clean (101̄0) facet of GaN, ordered monolayer of the carboxylic acid C12H22O2 (R-COOH → RCOO* + H*, R = undec-10-enyl, H* on a surface anion) by BEEF-vdW on rev-vdW-DF2 geometries (remark: not checked against measurements; a small difference, which magnifies errors) => reaction energy ΔEr per molecule inserted into the monolayer (from 2.43 to 3.04 molecules/nm², negative if downhill) -3.8 eV, reaction energy ΔEr per molecule inserted into the monolayer (from 3.04 to 4.06 molecules/nm², negative if downhill) -2.7 eV
bare tetragonal SrTiO3(001), SrO-ended, ordered monolayer of the thiol C6H6S (R-SH → RS* + H*, R = phenyl, H* on a surface anion) by optB88-vdW on rev-vdW-DF2 geometries (remark: not checked against measurements; a small difference, which magnifies errors; at one density or more, protons moved, so the layer isn't quite the equation's product) => reaction energy ΔEr per molecule inserted into the monolayer (from 3.30 to 4.95 molecules/nm², negative if downhill) -1.2 eV
Ta(110) (clean surface), ordered monolayer of the carboxylic acid C3H6O2 (R-COOH → RCOO* + ½ H2, R = ethyl) by optB88-vdW on rev-vdW-DF2 geometries (remark: not checked against measurements; a small difference, which magnifies errors; at one density or more, a carboxylate has bent over, and binds through its carbon too) => reaction energy ΔEr per molecule inserted into the monolayer (from 3.72 to 4.35 molecules/nm², negative if downhill) -2.4 eV, reaction energy ΔEr per molecule inserted into the monolayer (from 4.35 to 5.21 molecules/nm², negative if downhill) -2.8 eV
pristine α-Al₂O₃(11̄02), ordered monolayer of the amine C4H11N (R-NH2 → RNH2*, R = butyl) by optB88-vdW on rev-vdW-DF2 geometries (remark: not checked against measurements; a small difference, which magnifies errors) => reaction energy ΔEr per molecule inserted into the monolayer (from 2.74 to 4.11 molecules/nm², negative if downhill) -2.0 eV
bare rutile TiO2(110), ordered monolayer of the amine C4H11N (R-NH2 → RNH2*, R = butyl) by r2SCAN+rVV10 on rev-vdW-DF2 geometries (remark: not checked against measurements; sensitive to the slab's thickness; a small difference, which magnifies errors) => reaction energy ΔEr per molecule inserted into the monolayer (from 2.61 to 3.49 molecules/nm², negative if downhill) -1.1 eV
bare Ru(10-10), ordered monolayer of the amine C4H11N (R-NH2 → RNH2*, R = butyl) by rev-vdW-DF2 (remark: not checked against measurements; a small difference, which magnifies errors) => reaction energy ΔEr per molecule inserted into the monolayer (from 3.49 to 4.36 molecules/nm², negative if downhill) -1.2 eV
bare β-Ga2O3(010), ordered monolayer of the alcohol C8H18O (R-OH → RO* + H*, R = octyl, H* on a surface anion) by r2SCAN+rVV10 on rev-vdW-DF2 geometries (remark: not checked against measurements; the uncoated surface has a lower, rebuilt form; a small difference, which magnifies errors; at one density or more, includes a rearrangement of the surface) => reaction energy ΔEr per molecule inserted into the monolayer (from 1.46 to 2.91 molecules/nm², negative if downhill) -2.1 eV, reaction energy ΔEr per molecule inserted into the monolayer (from 2.91 to 4.37 molecules/nm², negative if downhill) -2.3 eV
clean (110) facet of NiAl, ordered monolayer of the thiol C6H5F9S (R-SH → RS* + ½ H2, R = 1H,1H,2H,2H-perfluorohexyl) by BEEF-vdW on rev-vdW-DF2 geometries (remark: not checked against measurements; a small difference, which magnifies errors) => reaction energy ΔEr per molecule inserted into the monolayer (from 2.47 to 2.89 molecules/nm², negative if downhill) -1.4 eV, reaction energy ΔEr per molecule inserted into the monolayer (from 2.89 to 3.46 molecules/nm², negative if downhill) -1.5 eV
Pd(111) (clean surface), ordered monolayer of the phosphonic acid C10H6F17O3P (R-PO(OH)2 → RPO3H* + ½ H2, R = 1H,1H,2H,2H-perfluorodecyl) by rev-vdW-DF2 (remark: not checked against measurements; r2SCAN+rVV10's magnetism here may be an artefact; a small difference, which magnifies errors) => reaction energy ΔEr per molecule inserted into the monolayer (from 3.05 to 3.81 molecules/nm², negative if downhill) -1.3 eV
bare β-Mo2N(001), ordered monolayer of the thiol C12H26S (R-SH → RS* + ½ H2, R = dodecyl) by r2SCAN+rVV10 on rev-vdW-DF2 geometries (remark: not checked against measurements; r2SCAN+rVV10's magnetism here may be an artefact; the uncoated surface has a lower, rebuilt form; a small difference, which magnifies errors) => reaction energy ΔEr per molecule inserted into the monolayer (from 3.69 to 5.54 molecules/nm², negative if downhill) -2.9 eV
bare Ni(111), ordered monolayer of the sulfonic acid C12H26O3S (R-SO3H → RSO3* + ½ H2, R = dodecyl) by rev-vdW-DF2 (remark: not checked against measurements; a small difference, which magnifies errors) => reaction energy ΔEr per molecule inserted into the monolayer (from 3.21 to 3.85 molecules/nm², negative if downhill) -1.5 eV, reaction energy ΔEr per molecule inserted into the monolayer (from 3.85 to 4.81 molecules/nm², negative if downhill) -2.4 eV
hydroxylated m-ZrO₂ (1̄11) facet with 4.5 bridging OH groups per nm², ordered monolayer of the silanetriol C4H12O3Si (O-H* + R-Si(OH)3 → O-Si(OH)2R* + H2O, R = butyl) by r2SCAN+rVV10 on rev-vdW-DF2 geometries (remark: not checked against measurements; the silanes aren't cross-linked; a small difference, which magnifies errors; at one density or more, includes a rearrangement of the surface; at one density or more, protons moved, so the layer isn't quite the equation's product) => reaction energy ΔEr per molecule inserted into the monolayer (from 2.25 to 4.51 molecules/nm², negative if downhill) -1.0 eV